Calculated properties

1. clean Mo(110) surface, trimethylamine adsorbed, 1.12 nm² supercell: r2SCAN+rVV10 closest approach of the molecule's N to any surface Mo atom 2.40 Å, q_Bader of the adsorbed molecule -0.03 e
2. amorphous HfO2 sandwiched between TiN(001) electrodes with 5.2 additional O atoms/nm², O atom (bonded to 2 Hf at 1.95 to 1.96 Å with an angle of 141°; 4.5 Å into the amorphous HfO2 from the electrode's outer plane) in a stack: r2SCAN ΔSCF (remark: atoms' shifts narrowly missed their lab check; one small model of the interface; the stack has a lower, rebuilt form; the oxide's binding energies are probably too high) O 1s core-level binding energy referenced to E_F and calibrated against one experimental peak 529.43 eV
3. gas-phase dissociative ionization e⁻ + HfCpF → HfF + Cp⁺ + 2 e⁻: r2SCAN-D4//ωB97X-D3(BJ) (remark: not checked against measurements) thermochemical reaction threshold ΔE(0 K) 12.57 eV
4. 3C-SiC (space group F-43m), Hf on C's site: r²SCAN QTAIM charge of the Hf atom with the defect in the +4 charge state 1.57 e, QTAIM charge of the Hf atom with the defect in the +3 charge state 1.45 e, QTAIM charge of the Hf atom with the defect in the +2 charge state 1.40 e, QTAIM charge of the Hf atom with the defect in the +1 charge state 1.20 e, QTAIM charge of the Hf atom with the defect in the 0 charge state 1.02 e
5. gas-phase addition reaction of VOCl3 with SiH4 giving VH(SiH3O)Cl3: transition-state theory with Eckart tunneling on ωB97M-V//ωB97X-D3(BJ) (remark: not checked against measurements; may be far slower at low pressure) log10(k_∞/cm³ molecule⁻¹ s⁻¹) at 100 °C -28.5, log10(k_∞/cm³ molecule⁻¹ s⁻¹) at 200 °C -25.2, log10(k_∞/cm³ molecule⁻¹ s⁻¹) at 300 °C -23.1, log10(k_∞/cm³ molecule⁻¹ s⁻¹) at 400 °C -21.6
6. Si2N2O (space group Cmc21), N on O's site, charge 0, spin 1/2, about Cs symmetry, nucleus: N with 2 Si at 1.70 Å, part of the defect and with the most spin: HSE principal component of A(¹⁴N) with the smallest absolute value -11.4 MHz, intermediate-magnitude principal value of the ¹⁴N hyperfine tensor -12.7 MHz, largest-magnitude principal value of the ¹⁴N hyperfine tensor 102 MHz, core-polarization correction to the ¹⁴N Fermi-contact hyperfine coupling -37.5 MHz
7. oxidative addition Ir(acac)(CO)2 (g) + Si2H6 (g) → Ir(SiH3)2(acac)(CO)2 (g), acac: acetylacetonate: transition-state theory with Eckart tunneling on PBE0-D3(BJ)//ωB97X-D3(BJ) (remark: the same calculation in ωB97M-V missed its lab check on rates; may be far slower at low pressure) log10(k_∞/cm³ molecule⁻¹ s⁻¹) at 100 °C -25.0, log10(k_∞/cm³ molecule⁻¹ s⁻¹) at 200 °C -22.8, log10(k_∞/cm³ molecule⁻¹ s⁻¹) at 300 °C -21.4, log10(k_∞/cm³ molecule⁻¹ s⁻¹) at 400 °C -20.3
8. amorphous indium zinc oxide (In:Zn = 2:1) with self-trapped holes forming a peroxide defect of charge +2, on atoms within a few Å of an O site at the top of the valence band, originally bonded to Zn at 1.90 Å, Zn at 1.91 Å, Zn at 1.98 Å, Zn at 2.11 Å, Fermi level at the conduction band minimum, against the perfect film: DD-PBE0 (remark: a learned potential made the glass; not checked against measurements, and a related check on crystals missed; one site in one model) E_form, charge state +2 3.12 eV
9. polar orthorhombic (Pca21) HfO2 with Ba on 3.12% of the cation sites and compensating vacancies on 1.56% of the O sites, (111) film at 0% biaxial strain, one quasi-random Hf31BaO63 cell, uniform polarization reversal with the polar and spacer layers swapping roles: r2SCAN+rVV10 (remark: another path to the same state is lower) transition-state cell volume normalized per cation site 34.93 Å3, computed VBM–CBM gap (at the transition state) 4.61 eV
10. aqueous cleavage of the Si-H bond of Si(OH)-H on an edge of a ten-atom cage cut from silicon and capped with H, as on a (100) face (a cluster model of silicon) by water, associative pathway in pure water, 3 extra explicit H2O: B3LYP-D4/C-PCM (remark: this method missed its lab check) ΔG at 25 °C from the lower to the upper of the two points defining the ωB97M-V barrier 122.2 kJ mol⁻¹
11. amorphous Si3N4 surface with 4.3 NH2 nm⁻² and 4.3 NH nm⁻², reaction [CH3O3S]* + Hf(NMe2)4 → NMe2* + [CH3O3S]Hf(NMe2)3 (Hf(NMe2)4 = tetrakis(dimethylamido)hafnium) at a full inhibitor layer of methanesulfonic acid (bound by MeSO3H + NH2* → CH3SO3* + NH3; 3.4 per nm²), 1.16 nm² slab cell, gas phase at 10 Pa: transition-state theory on ωB97M-V//r2SCAN+rVV10 (remark: not checked against measurements; a higher saddle may lie on the way; an unconfirmed saddle; its edge-sharing tetrahedra may be unusually reactive; one patch of a glass that a learned potential made; the slab has a lower form; with estimated vibrations) lg(k/s⁻¹) for the reaction starting from the adsorbed state, 250 °C -22.7
12. non-crystalline Ga2O3, O atom (neighbours Ga at 1.86 Å (which has 5 O), Ga at 1.86 Å (5 O), Ga at 1.90 Å (5 O); H at 2.23 Å; 2.23 Å from the defect) at interstitial H (charge 0; as unbonded H; nearest metals Ga at 2.4 Å, Ga at 2.7 Å, Ga at 2.8 Å, Ga at 2.9 Å and Ga at 3.0 Å): HSE06 on r2SCAN geometries (remark: a learned potential made the glass; this form is never the stable one in HSE06) ¹⁷O isotropic hyperfine coupling constant -42.9 MHz, principal value of A(¹⁷O) with the smallest magnitude -32.9 MHz, ¹⁷O hyperfine tensor eigenvalue of second-largest magnitude -33.1 MHz, largest-magnitude principal component of the oxygen-17 hyperfine interaction -62.6 MHz
13. elementary reaction WCl5* → WCl4* + Cl* on Si-terminated WSi2(112) (tetragonal phase) at a preadsorbed Si coverage of 14.5 nm⁻², surface cell area 1.24 nm²: harmonic transition-state theory on optB88-vdW//rev-vdW-DF2 (remark: the same calculation in rev-vdW-DF2 missed its lab check on clean surfaces' barriers; the search may have missed a lower arrangement of the layer) log10 of the forward rate coefficient in s⁻¹ at 200 °C 11.0, log10 of the forward rate coefficient in s⁻¹ at 300 °C 11.4, log10 of the forward rate coefficient in s⁻¹ at 400 °C 11.6, log₁₀ of the surface reaction probability per collision from the gas phase at 300 °C 0.0
14. Sn-substituted Pca2₁ ZrO2, 3.12% of cation sites, stress-free cell, one SQS of composition Zr31SnO64, uniform +P to -P reversal, polar ↔ spacer layers: LDA (remark: not checked against measurements) energy of the polarization-reversed state with respect to the starting state, for a fixed dopant arrangement -0.1 meV per formula unit, spontaneous polarization P_s (half the switched charge along c) 55.7 μC/cm²
15. SiBrCl3_ads → SiCl3_ads + Br_ads on silicon-terminated Mo3Si(110): optB88-vdW//rev-vdW-DF2 (remark: the same calculation in rev-vdW-DF2 missed its lab check; DFT didn't follow the whole path) apparent activation energy relative to the gas-phase reactant -0.38 eV
16. amorphous Ga-Zn oxide (Ga:Zn = 5:1), O atom (bonded to 3 Ga; 4.00 Å from the defect) at interstitial H (charge -1; as H on metal; nearest metals Ga at 1.6 Å, Ga at 2.4 Å, Ga at 2.9 Å, Ga at 3.0 Å and Zn at 3.1 Å): r²SCAN (remark: not checked against measurements; a learned potential made the glass; usually not the lowest form at this charge; without the cell's charged background, about 0.2 eV higher per unit of positive charge; with the core hole its sign may differ) initial-state oxygen 1s core-electron binding energy minus its mean value in the film without defects -0.36 eV, O 1s binding energy shift in the initial-state approximation, relative to the same atom without the defect -0.10 eV